Simulation summary

1. TiRh (P4/mmm): LDA (VWN) near-Fermi-level density of states (DOS, window half-width ≈ 0.4 eV) 1.183 states/eV per atom
2. monoclinic Ag$_{10}$In$_{3}$SnSb$_{2}$ (Pm), neutral In-on-Ag antisite defect (site 3 of 10), 32-atom cell: PBEsol near-Fermi-level density of states (DOS, window half-width ≈ 0.4 eV) 0.324 states/eV per atom
3. CaZnIn (P31m): r2SCAN+rVV10 near-Fermi-level density of states (DOS, window half-width ≈ 0.4 eV) 0.529 states/eV per atom
4. Heusler ZrRu$_{2}$Sn, neutral vacant Sn site, 32-atom cell: TPSS near-Fermi-level density of states (DOS, window half-width ≈ 0.4 eV) 0.631 states/eV per atom
5. tetragonal SrAgO$_{2}$ (P4/mmm), neutral interstitial H, 32-atom cell: HSEsol near-Fermi-level density of states (DOS, window half-width ≈ 0.4 eV) 0.097 states/eV per atom
6. rhombohedral Ba$_{3}$Au$_{2}$In$_{7}$ (R$\bar{3}$m): LDA near-Fermi-level density of states (DOS, window half-width ≈ 0.4 eV) 0.496 states/eV per atom
7. Pt7Sn (Fm-3m), Sb substituting for Sn, 1 in 4: r2SCAN near-Fermi-level density of states (DOS, window half-width ≈ 0.4 eV) 0.933 states/eV per atom
8. hexagonal Rh$_{3}$Zn (P6$_{3}$/mmc), neutral interstitial C, 24-atom cell: HSE06 near-Fermi-level density of states (DOS, window half-width ≈ 0.4 eV) 0.544 states/eV per atom